First-principles data

amorphous phase of InGaZnO4 (3 K/ps quench), O atom (bonded to 2 Ga and 2 Zn; 2.54 Å from the defect) at an O vacancy holding one H (charge +1; as H on metal; the missing O was bonded to 2 In, 1 Ga and 1 Zn; nearest metals In at 2.1 Å, Zn at 2.2 Å, Ga at 2.2 Å, In at 2.8 Å and Ga at 3.3 Å) by HSE06 on r²SCAN geometries (remark: such values missed their lab check; a learned potential made the glass; includes a lasting rearrangement of the glass) → quadrupole coupling C_Q of ¹⁷O 2.84 MHz